First-principles data

A neutral Se_S center (site 4 of 4) in Hf₂SnS₄Se₂ [P3m1] (36 atoms per supercell, pure elements as reference) was studied in optB88-vdW (remark: doubtful: it includes the strain energy of another functional's geometry), where its formation energy equals 0.7 eV.

Within DFT-PBEsol, a neutral Cu interstitial in Ca6Au5Cu [Cmmm] (36-atom cell, from the pure elements) is found to have a formation energy of 1.1 eV.

Within MACE-MPA-0 (machine-learned potential), a neutral V_Rh center in EuRhAl₄Si₂ [P4/mmm] (32 atoms per supercell, pure elements as reference) is found to have a formation energy of 3.7 eV.

Within rVV10, a neutral Te vacancy in Zr2Se3Te [C2/m] (36-atom cell, from the pure elements) is found to have a formation energy of 2.0 eV.